Simulation summary

| compound | space group | system | method | remark | result |
|---|---|---|---|---|---|
| Mo₃S₂Se₆W | Cm | - | r2SCAN+D3(BJ)-ATM | doubtful: it includes the strain energy of another functional's geometry | energy relative to the composition-weighted average of Mo₃WS₈ and Mo₃WSe₈ in their Imm2 forms 1.552 meV atom⁻¹ |
| Pt₂CuAl intermetallic | P4/mmm | - | r2SCAN+SOC | - | density of electronic states g(E) within roughly 0.4 eV on either side of the Fermi level 0.214 states/eV per atom |
| uranium copper arsenide (UCu₂As₂) | P-3m1 | Sn at the As position, on 1 of 18 sublattice sites | DFT-r2SCAN | - | density of electronic states g(E) within roughly 0.4 eV on either side of the Fermi level 0.593 states/eV per atom; spin polarization near the Fermi level 59.26 %; total magnetization of the cell 18.75 Bohr magnetons; maximum local spin moment 2.164 Bohr magnetons |
| Pt₄GaSn intermetallic | P4/mmm | (101) surface plane, 6.8 Å thin film | MACE-MPA-0 (machine-learned potential) | - | surface energy 0.91 J/m^2 |
| cesium copper sulfide (CsCu₄S₃) | P4/mmm | neutral Cs-site vacancy, 32 atoms per supercell, pure elements as reference | SevenNet-l3i5 (machine-learned potential) | - | E_f 2.19 eV |
| B2 VRu | Pm-3m | Ge substituting for V, 6.25% Ge | DFT-r2SCAN | doubtful | spin polarization near the Fermi level 54.74 %; total magnetization of the cell 10.17 Bohr magnetons; maximum local spin moment 1.099 Bohr magnetons |
| PdTe5 | P2/m | (100) surface, 5.1 Å film | r2SCAN+SOC | - | calculated Eg 0.00 eV |
| zinc tungsten nitride (ZnWN₂) | P6₃mc | vanadium at the W position, on 1 of 8 sublattice sites | SG4 | - | density of electronic states g(E) within roughly 0.4 eV on either side of the Fermi level 0.091 states/eV per atom |